DFT results

At the optB88-vdW level, blue gold (AuIn2) shows a single-crystal elastic constant C33 of 74.2 GPa, a single-crystal elastic constant C44 of 16.9 GPa and a single-crystal elastic constant C66 of 16.9 GPa.